First-principles data

formula; space group; case; functional; remark; result; lab value
B4P2BiSb; #115; -; HSE06; -; "stiffness matrix element C13 65.72 GPa; stiffness matrix element C33 262.1 GPa; stiffness matrix element C44 126.4 GPa; ν (Hill average) 0.161; polycrystalline longitudinal sound velocity 6.803 km/s; transverse elastic wave velocity in the polycrystal 4.323 km/s"; -
MgSbAs; Pna21; -; r2SCAN; doubtful; "⟨ε_∞⟩ 9.002; direction-averaged n(0) 3.000"; -
IrTi2Ge5; #21; -; TM; -; volume per atom 15.1 Å³ per atom; -
AgPtCaGe2; #22; lattice parameters set to SrPtAgGe2 values; SevenNet-0 (machine-learned potential); -; lowest zone-centre optic mode frequency (negative when imaginary) -44.62 cm-1; -
PtSnHfSe6; #146; P = 1.5 GPa; HSE06+D3(BJ); -; calculated minimum direct band gap 1.635 eV; -
Ba2MgF6; I4/mmm; -; OFR2; -; volume per atom 14.4 Å³ per atom; -
Sn4Cu2In; #166; biaxially strained by +2% in the (11-20) plane; PBEsol; -; lowest zone-centre optic mode frequency (negative when imaginary) 51.70 cm-1; -
WCr3Sb8; #89; biaxially strained by -3.6% in the (110) plane; optPBE-vdW; -; volume per atom 20.4 Å³ per atom; -
A15 Nb3Sn; Pm-3n; -; HSE12; -; electronic DOS in a window of about ±0.2 eV centered on the Fermi energy 1.078 states/eV per atom; -
low-pressure Mg3BN3; -; -; r2SCAN; -; total-energy difference E − E_P4/mmm -49.24 meV per atom; -
TaSi; #141; -; optB86b-vdW; -; enthalpy of formation -0.17 eV per atom; -
Hf2MoIn; P4/mmm; -; PET-OMat-S (machine-learned potential); -; lowest zone-centre optic mode frequency (negative when imaginary) 83.97 cm-1; -
PtZr2Ti; #40; lattice parameters set to TiNb2Pt values; HISS; -; electronic DOS in a window of about ±0.2 eV centered on the Fermi energy 0.603 states/eV per atom; -
LiICl; #1; -; HSE06; -; enthalpy of formation -1.15 eV per atom; -
Ag4PdRh; #47; -; r2SCAN; without LO-TO splitting; highest phonon wavenumber at q = 0 (without LO–TO splitting) 187 cm-1; -
FeEu2H6; #225; biaxially strained by +0.5% in the (001) plane; MACE-MPA-0 (machine-learned potential); -; lowest zone-centre optic mode frequency (negative when imaginary) 113.3 cm-1; -
Al5GaPAs5; #156; biaxially strained by +2.4% in the (0001) plane; r2SCAN; -; volume per atom 23.3 Å³ per atom; -
CsRbLi4Br6; C2/m; -; PBEsol; -; CBM effective mass 0.35 m_e; -
CaIn2O4; Fd-3m; -3.6% biaxial strain in the (001) plane, other dimensions held; HSE06; -; "calculated minimum direct band gap 3.951 eV; strain energy per atom 35.99 meV per atom; mean in-plane stress (negative in compression) -12.07 GPa"; unstrained CaIn2O4 (Pnma): band gap 3.2 eV (powder, approximate, RuO2-loaded photocatalyst)
Au2Mg2Ca; #139; -; r2SCAN; -; enthalpy of formation -0.65 eV per atom; -
AgCuBeGeS4; #82; -; GW (G₀W₀@r2SCAN); -; calculated band gap 1.58 eV; -
Al2B5N6P; R3m; -; PET-OMat-S (machine-learned potential); without LO-TO splitting; highest phonon wavenumber at q = 0 (without LO–TO splitting) 1167 cm-1; -
InScCu4; F-43m; -; r2SCAN; -; volume per atom 14.4 Å³ per atom; -
ordered Ga0.75Al0.25P; #115; biaxially strained by -0.75% in the (001) plane; DD-r2SCANH; -; calculated band gap 2.26 eV; -
orthorhombic CuGeO3; Pmma; -1% uniaxial strain along [010]; r2SCAN+D3(BJ); not the ground state; "longest center-to-vertex distance in the O coordination polyhedron 1.927 Å; mean ε_trans 0.346 %"; -
anti-CdI2-type Ti2O; -; [11-20], [1-100] shear strain component = +1.5%; HSE06; -; lowest zone-centre optic mode frequency (negative when imaginary) 177.3 cm-1; -
SnHf2; #139; -; MACE-MPA-0 (machine-learned potential); without LO-TO splitting; highest phonon wavenumber at q = 0 (without LO–TO splitting) 120 cm-1; -
Bi3AsSe6; R3m; +2% biaxial strain in the (0001) plane, other dimensions held; SevenNet-0+D3(BJ) (machine-learned potential); without LO-TO splitting; highest phonon wavenumber at q = 0 (without LO–TO splitting) 173 cm-1; -
ordered GaP0.8As0.2; #44; -; HSE06; -; calculated band gap 2.16 eV; GaP0.8As0.2 (alloy, F-43m): band gap 2.06 eV (polycrystal, indirect, photovoltaic and luminescence)
VMgGe; #129; P = 4 GPa; r2SCAN; -; relative volume change -3.694 %; -
AuHf4SiC2; #187; -; r2SCAN; -; enthalpy of formation -0.85 eV per atom; -
AuTa8; #139; -; PET-OMat-S (machine-learned potential); -; bulk modulus K 193 GPa; -